DFT results

According to r2SCAN+rVV10, CrSnSe₃ (#148) has an enthalpy of formation of -0.54 eV/atom.

According to r2SCAN+rVV10, NbSeO₅ (#1) has an enthalpy of formation of -1.75 eV/atom.

At the r2SCAN meta-GGA level, Sc₄IrAu₂Zn (#166) shows an enthalpy of formation of -0.81 eV/atom.

According to r2SCAN meta-GGA, RbSrInO3 (Cmcm) has an enthalpy of formation of -2.12 eV/atom.

According to r2SCAN meta-GGA, Y₃RuB₇ (#63) has an enthalpy of formation of -0.69 eV/atom.

According to r2SCAN+U+rVV10, Cs3VBr7 (P4/mbm) has an enthalpy of formation of -1.52 eV/atom.

At the r2SCAN+U level, Ba₂LaCu₂CoO₇ (#47) shows an enthalpy of formation of -2.16 eV/atom.

According to r2SCAN meta-GGA, CaMgAuGa (#12) has an enthalpy of formation of -0.59 eV/atom.

According to r2SCAN meta-GGA, VCrFeSi (F-43m) has an enthalpy of formation of -0.28 eV/atom.

According to r2SCAN meta-GGA, YMgCuIn (F-43m) has an enthalpy of formation of -0.31 eV/atom.

At the r2SCAN+rVV10 level, Tl3AtBr2 (Immm) shows an enthalpy of formation of -0.79 eV/atom.

At the r2SCAN+rVV10 level, KAuPSe₂S (#12) shows an enthalpy of formation of -0.59 eV/atom.

According to r2SCAN+U, CsCaPuF₆ (#74) has an enthalpy of formation of -3.84 eV/atom.

At the r2SCAN meta-GGA level, Ti2VMn5B2 (P4/mbm) shows an enthalpy of formation of -0.36 eV/atom.

According to r2SCAN+rVV10, Rb2HgTiS4 (Fddd) has an enthalpy of formation of -1.22 eV/atom.

According to r2SCAN meta-GGA, Cu4ZrS4 (I-42m) has an enthalpy of formation of -0.70 eV/atom.

According to r2SCAN meta-GGA, UPu₂HfN₄ (#10) has an enthalpy of formation of -1.71 eV/atom.

According to r2SCAN meta-GGA, BaPr₂PtO₅ (#127) has an enthalpy of formation of -2.83 eV/atom.

At the r2SCAN meta-GGA level, VPd₂Ag (#123) shows an enthalpy of formation of -0.20 eV/atom.

At the r2SCAN meta-GGA level, YAuGa₃ (#119) shows an enthalpy of formation of -0.60 eV/atom.

According to r2SCAN meta-GGA, Pt₅As₂ (#15) has an enthalpy of formation of -0.27 eV/atom.

At the r2SCAN meta-GGA level, Li₂PdIn (#216) shows an enthalpy of formation of -0.52 eV/atom.

According to r2SCAN meta-GGA, Zr₃CoAl₃Ge₂ (#189) has an enthalpy of formation of -0.69 eV/atom.

At the r2SCAN meta-GGA level, Ag₃Sb₄S₈ (#12) shows an enthalpy of formation of -0.15 eV/atom.